crystal; symmetry; case; experiment; method; remark; result
Li₆O₆W; R-3; on the lattice of Li6UO6; -; LDA; -; "mean electronic relative permittivity 3.219; long-wavelength refractive index (mean over directions) 1.794; birefringence (extraordinary less ordinary index) -0.057"
AsNa₂O₄Tl; I-42m; -; -; PBEsol; -; "mean electronic relative permittivity 3.714; long-wavelength refractive index (mean over directions) 1.927; birefringence (extraordinary less ordinary index) 0.009"
Au3VS3Te; R3m; -; -; PBEsol; doubtful; "mean electronic relative permittivity 10.17; long-wavelength refractive index (mean over directions) 3.189"
rutile O₂Sn; P4₂/mnm; -; electronic permittivity 4 (rutile), refractive index 2 (rutile, approximate); PBEsol; doubtful; "mean electronic relative permittivity 4.637; long-wavelength refractive index (mean over directions) 2.153"